Q: What does r2SCAN on r2SCAN+rVV10 geometries give for a surface Zn atom (bonded to 3 O, and to Cl of the adsorbate; 1.7 Å below the adsorbate-free surface's top heavy atom) beside reacted Si2Cl6 (split into Cl5Si2 (on O and Zn) and Cl (on Ga)) on bare non-crystalline InGaZnO4 (coverage 0.86 per nm²) (remark: one small patch, and a learned potential made the glass; other products may be lower)?
A: The Bader charge of Zn (ground state) is 1.28 e and the Bader charge of Zn (with the core hole, counting its charge) is 1.87 e.

Q: What does r2SCAN on r2SCAN+rVV10 geometries give for a surface Zn atom (bonded to 3 O, and to O of the adsorbate; 1.4 Å below the adsorbate-free surface's top heavy atom) beside the adsorbed product of the step O-H* + MoO2Cl2 → O-MoO2Cl* + HCl on hydroxylated wurtzite ZnO(0001), with 5.6 bridging OH per nm² (coverage 0.92 per nm²) (remark: the slab has an unscreened polarization field; the product may have lower forms)?
A: The Bader charge of Zn (ground state) is 1.29 e and the Bader charge of Zn (with the core hole, counting its charge) is 1.87 e.